With r2SCAN, we obtain for orthorhombic Ba5Ga2Sb in Fmmm, #69 a DOS within ~0.4 eV of EF of 0.858 states/eV per atom. Calculations on an Au dopant on a Pd site (Au_Pd) in orthorhombic Mg2YPd in Cmcm, #63 (1 in 6) with HSE06 yield a DOS within ~0.4 eV of EF of 0.460 states/eV per atom.